DFT results

MnFeNi₆ (P4/mmm) by phonons alone in PBEsol, with the spins held in order, at 300 K => phonon-limited resistivity at 300 K 2.90 μΩ cm, phonon-limited mean free path of electrons at 300 K 49.9 nm
LuTh₂H₆ (I4/mmm), spin-orbit: if heavy by the Boltzmann equation for a metal (on r²SCAN's electron-phonon coupling, with PBEsol's spin-orbit correction) => phonon-limited resistivity at 300 K 13.02 μΩ cm, phonon-limited resistivity at 300 K along the best direction in r2SCAN, with any correction for spin-orbit coupling 12.30 μΩ cm, ratio of the highest to the lowest resistivity by direction in r2SCAN, with any correction for spin-orbit coupling 1.09, mean free path of electrons at 300 K in r2SCAN, with any correction for spin-orbit coupling 19.9 nm, Drude lifetime of the electrons at 300 K in r2SCAN, with any correction for spin-orbit coupling 33.9 fs, resistivity at 300 K of a square wire 8 nm wide in r2SCAN, with any correction for spin-orbit coupling 22.4 μΩ cm
Co4Ni4Cu (I4/mmm) by phonons alone in PBEsol, with the spins held in order, at 300 K => phonon-limited resistivity at 300 K 2.38 μΩ cm, phonon-limited mean free path of electrons at 300 K 61.1 nm
AlTi₄N₃ (P6₃/mmc), spin-orbit: if heavy by phonons alone in r²SCAN, at 300 K => phonon-limited resistivity at 300 K 44.78 μΩ cm, mean free path of electrons at 300 K in r2SCAN, with any correction for spin-orbit coupling 12.7 nm; vs observed: resistivity = 200 μΩ cm (ceramic)